Calculated properties

1. Ag₂Br₆GeSn [R3, rhombohedral], uniaxial strain ∥ [0001]: -4.5%: PBEsol energy relative to the unstrained cell 2.460 meV/atom, uniaxial stress, positive in tension -0.587 GPa
2. Cd₄HgSTe₄ [R3m, rhombohedral], (0001) biaxial strain, ε = +1.6%: PBEsol energy relative to the unstrained cell 3.783 meV/atom, mean in-plane stress, positive in tension 1.161 GPa
3. Ca4AsSbO [I4mm], -0.8% biaxial strain in the (100) plane: r2SCAN+D3(BJ) energy relative to the unstrained cell 1.197 meV/atom, mean in-plane stress, positive in tension -1.026 GPa
4. HfO₄Sn [Cmmm, orthorhombic], (100) biaxial strain, ε = -1.5%: BEEF-vdW energy relative to the unstrained cell 9.608 meV/atom, mean in-plane stress, positive in tension -7.962 GPa
5. Ni₂O₄Si spinel, +3% biaxial strain in (111), no Poisson relaxation: PET-OMat-S (machine-learned potential) energy relative to the unstrained cell 23.28 meV/atom, mean in-plane stress, positive in tension 12.07 GPa
6. Ga₂O₃ [R3m, rhombohedral], (0001) biaxial strain, ε = -1.5%: MACE-MPA-0 (machine-learned potential) energy relative to the unstrained cell 6.715 meV/atom, mean in-plane stress, positive in tension -6.955 GPa
7. CuGa2AsS2 [I-4m2], +2% uniaxial strain along [100]: PBEsol energy relative to the unstrained cell 2.456 meV/atom, uniaxial stress, positive in tension 2.012 GPa
8. Al₂InN₃ [Imm2, orthorhombic], (010) biaxial strain, ε = -0.5%: PET-MAD-S 1.6 (machine-learned potential) energy relative to the unstrained cell 0.697 meV/atom, mean in-plane stress, positive in tension -1.937 GPa
9. LiZnPO4 [I-4], -1% uniaxial strain along [100]: r2SCAN energy relative to the unstrained cell 0.208 meV/atom, uniaxial stress, positive in tension -0.558 GPa
10. LiPtScSn [F4̄3m, cubic], (001) biaxial strain, ε = +1%: LDA energy relative to the unstrained cell 1.550 meV/atom, mean in-plane stress, positive in tension 1.573 GPa
11. rhombohedral BaBiO3 [R-3], +2.25% biaxial strain in the (11-20) plane: PET-MAD-S 1.6 (machine-learned potential) (remark: doubtful: the cells may differ in a second way, such as a distortion that only some of them made, so their differences needn't come from the stated change) energy relative to the unstrained cell 6.054 meV/atom
12. Bi₂OS₂ [P4/nmm, tetragonal], (001) biaxial strain, ε = +2%: PET-MAD-S 1.6+D3(BJ) (machine-learned potential) energy relative to the unstrained cell 9.469 meV/atom, mean in-plane stress, positive in tension 3.434 GPa